First-principles data

With TASK, we obtain for triclinic Li7 O6 Ta1 (space group P1) a calculated direct–fundamental bandgap difference (TASK) of 0.15 eV.

Calculations on trigonal Ga4 In2 O9 (space group P-3c1) with TASK yield a calculated direct–fundamental bandgap difference (TASK) of 0.06 eV.

Calculations on orthorhombic aluminium antimonate (AlSbO<sub>4</sub>) (space group Cmmm) with TASK yield a calculated direct–fundamental bandgap difference (TASK) of 0.00 eV.

With TASK, we obtain for monoclinic Ca3 Mo1 O6 (space group P2<sub>1</sub>/c) a calculated direct–fundamental bandgap difference (TASK) of 0.24 eV.